Crystal	System	Theory	Result
CH3C(O)2CHC(CH3)O on the (110) surface of molybdenum	-	rev-vdW-DF2	q_Bader(ads) -2.34 e; ΔΦ upon adsorption (1 adsorbate per 1.12 nm²) -0.70 eV; upper end of the adsorbate's harmonic vibrational spectrum 3037 cm^-1
SiH4 on hydroxylated α-Al2O3(1-102) (4.1 terminal OH, 4.1 bridging OH per nm²)	associative (non-dissociative) adsorption at 0.82 nm⁻²	r2SCAN+rVV10	total Bader charge summed over the adsorbate atoms, net of nuclear charge 0.00 e; shift in the local vacuum level above the surface upon adsorption -0.15 eV